formula; symmetry; system; theory; remark; result
Ru2Al3; I4/mmm; randomly placed Ru vacancies, 12.0 per 100 lattice sites, or 30% of the Ru sites; DFT-PBEsol; -; "typical distance from Ru to the nearest Ru 2.97 Å; typical distance from Ru to the nearest Al 2.47 Å; typical distance from Al to the nearest Al 2.70 Å"
tantalum carbide TaC; Fm-3m; Ru randomly substituted for Ta, concentration 6% on the tantalum sublattice, 2.9 per 100 sites overall; DFT-PBEsol; -; "typical distance from Ru to the nearest Ru 4.80 Å; typical distance from Ru to the nearest Ta 2.97 Å; typical distance from Ru to the nearest C 2.16 Å; typical distance from Ta to the nearest Ta 3.10 Å; typical distance from Ta to the nearest C 2.20 Å; typical distance from C to the nearest C 3.11 Å"
intermetallic RuAl; Pm-3m; Al randomly substituted for Ru, concentration 6% on the ruthenium sublattice, 2.8 per 100 sites overall; DFT-PBEsol; -; "typical distance from Ru to the nearest Ru 2.96 Å; typical distance from Ru to the nearest Al 2.54 Å; typical distance from Al to the nearest Al 2.86 Å"
ruthenium silicide RuSi; Pm-3m; disorder due to antisite defects, LRO parameter 0.51, ordered = 1, random = 0; DFT-PBEsol; "the lattice partly rebuilt itself on relaxing; a cell changed shape, which a film might not allow"; "typical distance from Ru to the nearest Ru 2.75 Å; typical distance from Ru to the nearest Si 2.36 Å; typical distance from Si to the nearest Si 2.54 Å"